DFT results

1. W7FeY16O48 (space group P1): r2SCAN (remark: the magnetic order is undecided) site magnetic moment (max.) 2.25 μ_B, saturation magnetization 0.05 T, magnetic energy difference ΔE = E_other − E_FM (lowest-energy other order) 0.0 meV per magnetic atom
2. Zn3Cu6As4S12 (space group P1): HSE06 calculated smallest direct band-gap energy E_g,dir 1.72 eV, calculated SOC-corrected band gap 1.72 eV